Calculated properties

Formula; Symmetry; System; Theory; Remark; Result
Ti2AlRh; P4/mmm, tetragonal; -; MACE-MPA-0 (machine-learned potential); doubtful: it relaxed to a cell whose proportions differ from the given one's by over 8%; volume 15.3 Å³ per atom
Zr2TiAg; P4/mmm, tetragonal; -; PET-MAD-S 1.6 (machine-learned potential); doubtful: it relaxed to a cell whose proportions differ from the given one's by over 8%; energy of formation -0.01 eV per atom
Ti4Zn; I4/mmm; -2.4% biaxial strain in the (100) plane; MACE-MPA-0 (machine-learned potential); -; volume 16.2 Å³ per atom
niobium digermanide; P6222, hexagonal; -; DFT (LDA); -; volume 15.5 Å³ per atom
SrPt2ZnAl; I-4m2; -; DFT-PBEsol; -; bulk modulus 102 GPa
KNaSrSn; F-43m; -; DFT (r2SCAN); -; mean electron mass 0.29 electron masses
K2ZnSe2; Immm, orthorhombic; -; SevenNet-l3i5 (machine-learned potential); -; volume 29.3 Å³ per atom
ordered ZnS0.5Se0.25Te0.25; Pm, monoclinic; -; DFT (r2SCAN); -; mean electron mass 0.17 electron masses